{"formula": "β-ZrF4(100)", "case": "ligand transfer F* + AlCl(CH3)2 → CH3* + AlFCl(CH3), which hands CH3 to a top Zr atom (originally bonded to 6 F; already with 2 CH3 in place of as many F), 1.54 nm² cell", "xc": "HSE06-D3(BJ)//r2SCAN+rVV10", "remark": "r2SCAN+rVV10 missed its lab check on barriers; a higher saddle may lie on the way; a lower path may exist; the barrier may be largely the molecule's release from another site; the ligand ends on another atom; the saddle may be that of another motion; this method's largest rise lies between other states", "overall barrier (largest rise from any state to a later one, desorption included) [eV]": 2.79}
{"formula": "SiCl2(PH3) → SiCl(PH3) + Cl (gas phase)", "xc": "PBE0-D3(BJ)//ωB97X-D3(BJ)", "remark": "not checked against measurements", "bond dissociation energy at 0 K [eV]": 4.06}
{"formula": "freestanding (110)-oriented monoclinic ZrO2 (P21/c) thin film with a thickness of 8 cation layers", "case": "F substituted for O at 2 F per O, 3 O replaced per 39 Å² on each face", "xc": "r2SCAN+rVV10", "remark": "not checked against measurements; the k-mesh can miss a band edge", "electron affinity (from the bulk band edge, mean of both faces) [eV]": 5.57}
{"formula": "amorphous SiO2 with 4.1 OH per nm²", "case": "tricarbonyl(2,3-dimethylbutadiene)ruthenium adsorbed on a full inhibitor layer of bis(dimethylamino)dimethylsilane (bound by SiMe2(NMe2)2 + H* → SiC4H12N* + C2H7N; 2.1 per nm²), less one molecule per cell,, 1.45 nm² cell", "xc": "transition-state theory on r2SCAN+rVV10", "remark": "not checked against measurements; one patch of a glass that a learned potential made; the reference layer relaxed to a lower form; the slab has a lower form; with estimated vibrations", "log10 of the rate constant of molecular desorption in s⁻¹ (150 °C)": 12.1}
{"formula": "non-crystalline InGaZnO4", "case": "O atom (bonded to 1 In, 2 Ga and 1 Zn; to 3 In and 1 Ga without the defect; 1.86 Å from the defect) at an O vacancy holding one H (charge -1; as H on metal; the missing O was bonded to 3 In and 1 Ga; nearest metals Ga at 1.5 Å, Zn at 1.9 Å, Ga at 2.2 Å, Zn at 3.2 Å and Ga at 3.3 Å)", "xc": "r2SCAN", "remark": "such values missed their lab check; a learned potential made the glass; metals trap two of the electrons, and in HSE06 such forms are almost never as stable as charge +1", "quadrupole coupling C_Q of ¹⁷O [MHz]": 4.18, "field-gradient asymmetry η": 0.29}
{"formula": "gaseous Hf(NEtMe)⁺", "case": "singlet, cation of: (ethylmethylamido)hafnium", "xc": "ωB97X-D3(BJ)", "Hf-N distance [Å]": 1.907}
{"formula": "tetragonal BaTiO3", "sg": "P4mm, no. 99", "case": "tetragonal perovskite structure, in tension along [100], other stresses relaxed", "xc": "r2SCAN", "remark": "in r2SCAN the structure is unstable, or nearly so, even before it's strained", "distance between the Ti-O neighbours that the load stretches most (at 27.5% tensile strain) [Å]": 2.533, "distance between the Ti-O neighbours that the load stretches most (at 30% tensile strain) [Å]": 2.582, "distance between the Ti-O neighbours that the load stretches most (at 32.5% tensile strain) [Å]": 2.632}
{"formula": "cyclo[CH2CH2CH2CHCH]* → cyclo[CH2CH2CHCHCH]* + H* on Al/Rh-terminated RhAl(110)", "xc": "rev-vdW-DF2", "C-H distance in the transition state (breaking bond) [Å]": 1.60, "magnitude of the transition state's imaginary frequency (rigid slab) [cm-1]": 865, "net Bader charge on the adsorbate in the transition state [e]": -0.26, "zero-point correction to the forward barrier [eV]": -0.14}
{"formula": "Ir substituting for Mo in amorphous MoN", "case": "site-averaged", "xc": "r2SCAN", "remark": "not checked against measurements; a learned potential made the glass", "substitution energy (against bulk Ir and bulk Mo) [eV]": 2.01}
{"formula": "the reaction chain-C6* → 2 CCC* on Al-terminated RuAl(100)", "case": "chain-C6: a chain of bare carbon atoms", "xc": "r2SCAN+rVV10//rev-vdW-DF2", "remark": "the same calculation in rev-vdW-DF2 missed its lab check", "activation barrier from the adsorbed reactant [eV]": 1.61}
{"formula": "bare Ru(0001)", "case": "reaction HfCl4 → HfCl3* + Cl* at a full inhibitor layer of bis(dimethylamino)dimethylsilane (bound by SiMe2(NMe2)2 → SiC6H17N2* + ½ H2; 1.9 per nm²), 1.57 nm² cell, gas at 10 Pa", "xc": "transition-state theory on rev-vdW-DF2//r2SCAN+rVV10", "remark": "not checked against measurements; an unconfirmed saddle; the inhibitors move aside, over an unknown barrier; with estimated vibrations", "Arrhenius activation energy of the reaction from the adsorbed state (250 °C) [eV]": 0.37, "log10 of the rate constant of the reaction from the adsorbed state in s⁻¹ (250 °C)": 9.6, "log10 of the reverse rate constant in s⁻¹ (250 °C)": 4.9, "log10 of the forward rate per site in s⁻¹, ignoring the reverse reaction (250 °C)": 1.6}
{"formula": "reaction H2* + F* → HF* + H* on Mo(110)", "xc": "harmonic transition-state theory on r2SCAN+rVV10//rev-vdW-DF2", "remark": "the same calculation in rev-vdW-DF2 missed its lab check on barriers; probably too high; only an estimate, as no saddle converged", "log10 of the forward rate constant in s⁻¹ (200 °C, per site at unit coverages)": 5.1, "log10 of the forward rate constant in s⁻¹ (300 °C, per site at unit coverages)": 6.7, "log10 of the forward rate constant in s⁻¹ (400 °C, per site at unit coverages)": 7.8, "log10 of the backward rate constant in s⁻¹ (300 °C, per site at unit coverages)": 12.9}
{"formula": "second intermediate that forms as the HF2⁻ ion splits the Si–N bond of an aqueous Si(NHSiH3)2(NH2)-NH2 cluster used to model Si3N4", "case": "3 further explicit waters, etchant at 1 mol/L, associative path; at this point: adduct", "xc": "ωB97M-V/SMD//B3LYP-D4", "Si-N Wiberg bond order (bond to the leaving group)": 0.43, "intrinsic atomic orbital charge on the central Si [e]": 1.75, "intrinsic atomic orbital charge on the leaving N [e]": -0.77, "Si-F Wiberg bond order (new bond)": 0.45}
{"formula": "trigonal Ni2Ga3", "sg": "P-3m1, no. 164", "case": "single-crystalline, (0001) top surface, in-plane current with I ⟂ [11-20], specularity parameter p = 0 at all surfaces", "xc": "r2SCAN + a Boltzmann size-effect model", "remark": "not checked against measurements; its bulk resistivity comes from a calculation that missed its lab check", "square-wire resistivity at 295 K (5 nm wide) [μΩ cm]": 25.8, "square-wire resistivity at 295 K (10 nm wide) [μΩ cm]": 16.0, "square-wire resistivity at 295 K (20 nm wide) [μΩ cm]": 11.0}
{"formula": "monoclinic Ga2O3", "case": "P incorporated on the O sublattice, three-coordinate oxygen site adjoining two Ga-centered tetrahedra, defect charge +1, phosphorus displaced from the site on relaxation", "xc": "HSE06", "on-site force constant of P (softest direction) [eV/Å²]": 22.8, "on-site force constant of P (intermediate direction) [eV/Å²]": 26.3, "on-site force constant of P (stiffest direction) [eV/Å²]": 26.6}
{"formula": "the first transition state in the aqueous cleavage of the Si-O bond of SiF3-OSi(CH3)3 (a cluster model of a silylated oxide or low-k film) by HF", "case": "3 further explicit waters, etchant at 1 mol/L, associative path; at this point: Si-F forms and 2 H transfers", "xc": "B3LYP-D4/C-PCM", "Si-O distance (bond to the leaving group) [Å]": 1.597, "magnitude of the imaginary frequency [cm-1]": 264, "Si-F distance (forming bond) [Å]": 2.257, "angle between the forming bond and the bond to the leaving group [degrees]": 84}
{"formula": "wurtzite Al0.75Sc0.25N with Mg on 12.5% of the cation sites and compensating vacancies on 4.17% of the N sites", "case": "stress-free, one quasi-random Al30Sc12Mg6N46 cell, single domain", "xc": "r2SCAN", "remark": "not checked against measurements", "piezoelectric constant e33 [C/m²]": 2.45, "piezoelectric constant e31 [C/m²]": -0.62, "piezoelectric constant e15 [C/m²]": -0.22, "piezoelectric constant e31,f of a clamped film [C/m²]": -2.09}
{"formula": "hexagonal MoAl5", "sg": "P6322, no. 182", "xc": "r2SCAN+rVV10//rev-vdW-DF2", "harmonic enthalpy of formation at 298 K [eV/atom]": -0.261}
{"formula": "gaseous Hf(NCO)4", "case": "name: tetrakis(isocyanato)hafnium", "xc": "binary-encounter-Bethe (BEB) theory on Hartree-Fock orbitals with an ωB97M-V threshold", "remark": "not checked against measurements; Hartree-Fock's electronic state may differ from DFT's", "total electron-impact ionization cross section at 100 eV [Å²]": 18.7, "total electron-impact ionization cross section at 200 eV [Å²]": 16.2, "total electron-impact ionization cross section at 500 eV [Å²]": 10.1, "total electron-impact ionization cross section at 1000 eV [Å²]": 6.30}
{"formula": "solution-phase equilibrium [NbO(O2)(OH)2(H2O)2]⁻ ⇄ [NbO(O2)(OH)3(H2O)]²⁻ + H⁺ (solvent: water)", "case": "ligand, in any protonation state: peroxide", "xc": "PBE0-D3(BJ)/SMD//B3LYP-D4 with no outer waters and a literature proton hydration energy", "remark": "the same calculation in ωB97M-V/SMD missed its lab check; the method's mean absolute error on like measurements is 4.1 log units", "pKa at 25 °C": 13.7}
{"formula": "orthorhombic Pt2NiGe", "sg": "Fmmm, no. 69", "case": "r2SCAN-optimized geometry with lattice parameters a < b < c", "xc": "LAK + Boltzmann transport with a constant mean free path", "remark": "not checked against measurements", "transverse orbital magnetoresistance Δρ/ρ (averaged over three axes, with field times mean free path at 100 T nm) [%]": 3.8, "transverse orbital magnetoresistance Δρ/ρ (averaged over three axes, with field times mean free path at 1000 T nm) [%]": 94, "longitudinal orbital magnetoresistance Δρ/ρ (averaged over three axes, with field times mean free path at 100 T nm) [%]": 1.6, "longitudinal orbital magnetoresistance Δρ/ρ (averaged over three axes, with field times mean free path at 1000 T nm) [%]": 21}
{"formula": "an O vacancy with added H near the interface of amorphous HfO2 on amorphous InGa3Zn2O8", "case": "1.4 Å into the amorphous InGa3Zn2O8 from interface 1", "xc": "r2SCAN", "remark": "one site in one model; the passivant doesn't stay bonded at the defect; its depth differs with its charge; this method missed its lab check", "O-H bond length (charge state +3) [Å]": 0.991, "harmonic O-H stretch wavenumber (charge state +3) [cm-1]": 3215, "anharmonic O-H stretch wavenumber (charge state +3) [cm-1]": 2874, "harmonic O-D stretch wavenumber (charge state +3) [cm-1]": 2340, "anharmonic O-D stretch wavenumber (charge state +3) [cm-1]": 2163}
{"formula": "4H-SiC", "sg": "P63mc, no. 186", "case": "Pb incorporated on the Si sublattice, at the 2b Wyckoff position with 4 C nearest neighbours, average distance 1.89 Å", "xc": "r2SCAN with HSE06 band edges", "only stable charge [e]": 0.00}
{"formula": "2H-MoSe2", "case": "interstitial Ta atom", "xc": "DD-RSH-CAM", "distance from the Ta atom to its nearest neighbour, Se (charge +3) [Å]": 2.58, "distance from the Ta atom to its nearest neighbour, Se (charge +2) [Å]": 2.60, "distance from the Ta atom to its nearest neighbour, Se (charge -1) [Å]": 2.35}